Calculated properties

gas-phase dissociation Si(nPr)Cl3⁺ → SiCl3 + nPr⁺ (rearranged)
functional: ωB97M-V//ωB97X-D3(BJ)
remark: not checked against measurements
dissociation energy (T = 0 K): 1.00 eV

the gas-phase dissociation WO(OMe)⁺ → WO⁺ + OCH3
functional: ωB97M-V//ωB97X-D3(BJ)
remark: not checked against measurements; a ground state's spin is unsure
dissociation energy (T = 0 K): 4.61 eV

gas-phase dissociation CH2=CMeCOOMe⁻ → CH3OC(O)CCH2⁻ + CH3, parent molecule: methyl methacrylate
functional: ωB97M-V//ωB97X-D3(BJ)
remark: not checked against measurements; the ion is at best metastable
dissociation energy (T = 0 K): 2.49 eV

the gas-phase dissociation Me2S⁺ → SMe + CH3⁺, parent molecule: dimethyl sulfide
functional: ωB97M-V//ωB97X-D3(BJ)
remark: not checked against measurements
dissociation energy (T = 0 K): 4.28 eV

gas-phase dissociation Ru(CO)(PMe3)⁻ → Ru(CO)⁻ + PMe3
functional: ωB97M-V//ωB97X-D3(BJ)
remark: not checked against measurements
dissociation energy (T = 0 K): 1.08 eV

the gas-phase dissociation WS2⁺ → WS⁺ + S
functional: ωB97M-V//ωB97X-D3(BJ)
remark: not checked against measurements
dissociation energy (T = 0 K): 4.53 eV

dissociation of SiH2FBr⁻ into SiH2F and Br⁻ in the gas phase
functional: ωB97M-V//ωB97X-D3(BJ)
remark: not checked against measurements
dissociation energy (T = 0 K): 0.96 eV

dissociation of Al(AsH3)⁺ into Al and AsH3⁺ in the gas phase
functional: ωB97M-V//ωB97X-D3(BJ)
remark: not checked against measurements
dissociation energy (T = 0 K): 4.69 eV